A Zn atom (bonded to 4 O; 2.38 Å from the defect) at interstitial H (charge -1; as a hydroxyl; nearest metals Zn at 2.4 Å, Zn at 2.5 Å, Zn at 2.5 Å, Zn at 2.6 Å and Ga at 2.8 Å) in amorphous Ga-Zn-O with Ga:Zn = 1:5 was studied in LAK on r²SCAN geometries (remark: such values missed their lab check; a learned potential made the glass; metals trap two of the electrons, and in HSE06 such forms are almost never as stable as charge +1; includes a lasting rearrangement of the glass; the sign means little, as η is near 1), where its ⁶⁷Zn quadrupole coupling constant (C_Q) equals -15.1 MHz.
Within LAK on r²SCAN geometries, a Zn atom (bonded to 4 O at 1.96 to 2.03 Å) in amorphous In-Zn-O with In:Zn = 1:5 (pristine, quenched model 3) (remark: such values missed their lab check; a learned potential made the glass) is found to have a ⁶⁷Zn quadrupole coupling constant (C_Q) of 10.9 MHz.
A Zn atom (bonded to 4 O at 1.97 to 2.00 Å) in amorphous indium gallium zinc oxide with an atomic ratio of In:Ga:Zn = 5:1:3 (pristine, quenched model 5) was studied in LAK on r²SCAN geometries (remark: such values missed their lab check; a learned potential made the glass; the sign means little, as η is near 1), where its ⁶⁷Zn quadrupole coupling constant (C_Q) equals 17.6 MHz.
A Zn atom (bonded to 4 O; 2.91 Å from the defect) at an O vacancy holding one H (charge +1; as H on metal; the missing O was bonded to 2 In and 2 Zn; nearest metals Zn at 1.9 Å, In at 2.3 Å, Zn at 2.6 Å, In at 2.7 Å and Zn at 3.1 Å) in amorphous In-Zn-O with In:Zn = 1:2 was studied in r²SCAN (remark: such values missed their lab check; a learned potential made the glass; the sign means little, as η is near 1), where its ⁶⁷Zn quadrupole coupling constant (C_Q) equals -16.0 MHz and its EFG tensor asymmetry equals 0.96.
Within LAK on r²SCAN geometries, a Zn atom (bonded to 4 O; 3.36 Å from the defect) at an O vacancy with one H 4.0 Å away (charge -1; as H on metal; the missing O was bonded to 2 In and 1 Ga; the metals nearest to the vacant site are Zn at 1.7 Å, In at 2.0 Å, In at 2.5 Å, Zn at 3.0 Å and Ga at 3.5 Å) in a-InGaZnO4 (cooling rate 270 K/ps) (remark: such values missed their lab check; a learned potential made the glass; it may ionize in a larger cell; metals trap two of the electrons, and in HSE06 such forms are almost never as stable as charge +1) is found to have a ⁶⁷Zn quadrupole coupling constant (C_Q) of 24.8 MHz.
Within r²SCAN, a Zn atom (bonded to 4 O; 3.07 Å from the defect) at an O vacancy holding one H (charge -1; as H on metal; the missing O was bonded to 1 In, 1 Ga and 2 Zn; nearest metals Zn at 1.6 Å, Zn at 1.8 Å, Ga at 2.2 Å, In at 2.3 Å and Zn at 2.6 Å) in amorphous indium gallium zinc oxide with an atomic ratio of In:Ga:Zn = 1:3:6 (remark: such values missed their lab check; a learned potential made the glass; it may ionize in a larger cell; metals trap two of the electrons, and in HSE06 such forms are almost never as stable as charge +1) is found to have a ⁶⁷Zn quadrupole coupling constant (C_Q) of 14.0 MHz and an EFG tensor asymmetry of 0.57.
A Zn atom (bonded to 4 O; 3.42 Å from the defect) at interstitial H (charge -1; as H on metal; nearest metals Zn at 1.7 Å, Ga at 1.8 Å, Zn at 3.1 Å, Zn at 3.2 Å and Ga at 3.2 Å) in amorphous Ga-Zn oxide (Ga:Zn = 1:1) was studied in LAK on r²SCAN geometries (remark: such values missed their lab check; a learned potential made the glass; usually not the lowest form at this charge), where its ⁶⁷Zn quadrupole coupling constant (C_Q) equals 24.0 MHz.
Within LAK on r²SCAN geometries, a Zn atom (bonded to 4 O; 3.82 Å from the defect) at an O vacancy holding one H (charge +1; as H on metal; the missing O was bonded to 3 In; nearest metals In at 2.1 Å, In at 2.2 Å, In at 2.6 Å, Ga at 2.7 Å and Ga at 3.2 Å) in amorphous indium gallium zinc oxide with an atomic ratio of In:Ga:Zn = 2:1:3 (remark: such values missed their lab check; a learned potential made the glass) is found to have a ⁶⁷Zn quadrupole coupling constant (C_Q) of -17.1 MHz.
A Zn atom (bonded to 4 O at 1.94 to 2.06 Å) in amorphous Ga-Zn-O with Ga:Zn = 1:2 (pristine, quenched model 3) was studied in LAK on r²SCAN geometries (remark: such values missed their lab check; a learned potential made the glass), where its ⁶⁷Zn quadrupole coupling constant (C_Q) equals 18.4 MHz.
Within r²SCAN with semicore states, a Zn atom (bonded to 5 O at 1.91 to 2.22 Å) in amorphous indium gallium zinc oxide with an atomic ratio of In:Ga:Zn = 3:2:1 (pristine, quenched model 5) (remark: such values missed their lab check; a learned potential made the glass) is found to have a ⁶⁷Zn quadrupole coupling constant (C_Q) of -14.3 MHz.
A Zn atom (bonded to 4 O at 1.93 to 2.01 Å) in amorphous indium gallium zinc oxide with an atomic ratio of In:Ga:Zn = 1:1:4 (pristine, quenched model 6) was studied in r²SCAN with semicore states (remark: such values missed their lab check; a learned potential made the glass), where its ⁶⁷Zn quadrupole coupling constant (C_Q) equals 15.4 MHz.
Within LAK on r²SCAN geometries, a Zn atom (bonded to 5 O; to 6 O without the defect; 3.68 Å from the defect) at an O vacancy holding two H (charge +2; as one H on metal and a hydroxyl; the missing O was bonded to 1 In and 2 Zn; nearest metals Zn at 1.9 Å, Zn at 2.0 Å, In at 2.1 Å, In at 3.3 Å and Ga at 3.4 Å) in amorphous indium gallium zinc oxide with an atomic ratio of In:Ga:Zn = 3:1:2 (remark: such values missed their lab check; a learned potential made the glass) is found to have a ⁶⁷Zn quadrupole coupling constant (C_Q) of 15.4 MHz.
Within LAK on r²SCAN geometries, a Zn atom (with a share of the trapped electrons; neighbours O at 1.90 and 2.05 Å; nearest metal Zn at 2.45 Å; 1.75 Å from the defect) at an O vacancy (charge 0; the missing O was bonded to 1 In and 3 Zn; nearest metals Zn at 1.8 Å, Zn at 1.9 Å, In at 2.2 Å, Zn at 2.8 Å and Zn at 3.4 Å) in amorphous In-Zn-O with In:Zn = 1:3 (remark: such values missed their lab check; a learned potential made the glass) is found to have a ⁶⁷Zn quadrupole coupling constant (C_Q) of 40.7 MHz and an EFG tensor asymmetry of 0.70.
Within r²SCAN with semicore states, a Zn atom (bonded to 5 O at 1.95 to 2.14 Å) in amorphous Ga-Zn-O with Ga:Zn = 2:1 (pristine, quenched model 6) (remark: such values missed their lab check; a learned potential made the glass) is found to have a ⁶⁷Zn quadrupole coupling constant (C_Q) of 22.2 MHz.
Within HSE06 on r²SCAN geometries, a Zn atom (bonded to 4 O; 2.16 Å from the defect) at an O vacancy (charge +2; the missing O was bonded to 2 Ga and 1 Zn; nearest metals Zn at 2.2 Å, In at 2.5 Å, Ga at 2.7 Å, Ga at 3.0 Å and Zn at 3.2 Å) in amorphous indium gallium zinc oxide with an atomic ratio of In:Ga:Zn = 2:3:1 (remark: such values missed their lab check; a learned potential made the glass) is found to have a ⁶⁷Zn quadrupole coupling constant (C_Q) of 25.9 MHz.
Within r²SCAN, a Zn atom (bonded to 3 O; to 4 O without the defect; 3.52 Å from the defect) at an O vacancy (charge +2; the missing O was bonded to 2 In and 1 Ga; nearest metals Ga at 1.8 Å, In at 2.0 Å, In at 2.5 Å, In at 3.4 Å and Zn at 3.5 Å) in amorphous In-Ga-Zn oxide (In:Ga:Zn = 3:1:1) (remark: such values missed their lab check; a learned potential made the glass; includes a lasting rearrangement of the glass) is found to have a ⁶⁷Zn quadrupole coupling constant (C_Q) of 47.1 MHz and an EFG tensor asymmetry of 0.27.
A Zn atom (bonded to 4 O; 3.45 Å from the defect) at an O vacancy (charge 0; the missing O was bonded to 2 Ga and 1 Zn; nearest metals Ga at 1.6 Å, Ga at 1.9 Å, Zn at 2.6 Å, Ga at 3.0 Å and Ga at 3.1 Å) in amorphous In-Ga-Zn oxide (In:Ga:Zn = 1:2:1) was studied in HSE06 on r²SCAN geometries (remark: such values missed their lab check; a learned potential made the glass), where its ⁶⁷Zn quadrupole coupling constant (C_Q) equals -39.0 MHz.
A Zn atom (bonded to 4 O; 3.31 Å from the defect) at interstitial H (charge -1; as H on metal; nearest metals In at 1.8 Å, In at 2.1 Å, In at 2.8 Å, Ga at 3.1 Å and In at 3.2 Å) in amorphous indium gallium zinc oxide with an atomic ratio of In:Ga:Zn = 2:1:1 was studied in LAK on r²SCAN geometries (remark: such values missed their lab check; a learned potential made the glass; usually not the lowest form at this charge), where its ⁶⁷Zn quadrupole coupling constant (C_Q) equals 39.7 MHz.
A Zn atom (bonded to 4 O at 1.88 to 2.04 Å) in amorphous In-Zn-O with In:Zn = 1:1 (pristine, quenched model 7) was studied in r²SCAN with semicore states (remark: such values missed their lab check; a learned potential made the glass), where its ⁶⁷Zn quadrupole coupling constant (C_Q) equals -20.5 MHz.
Within LAK on r²SCAN geometries, a Zn atom (bonded to 4 O; 3.41 Å from the defect) at an O vacancy (charge +2; the missing O was bonded to 1 In and 2 Zn; nearest metals In at 2.2 Å, Zn at 2.7 Å, Zn at 2.8 Å, Zn at 2.8 Å and Zn at 3.0 Å) in amorphous In-Ga-Zn oxide (In:Ga:Zn = 5:1:6) (remark: such values missed their lab check; a learned potential made the glass; includes a lasting rearrangement of the glass) is found to have a ⁶⁷Zn quadrupole coupling constant (C_Q) of 22.6 MHz.
A Zn atom (bonded to 4 O at 1.90 to 2.07 Å) in amorphous indium gallium zinc oxide with an atomic ratio of In:Ga:Zn = 1:1:2 (pristine, quenched model 8) was studied in r²SCAN with semicore states (remark: such values missed their lab check; a learned potential made the glass), where its ⁶⁷Zn quadrupole coupling constant (C_Q) equals 25.2 MHz.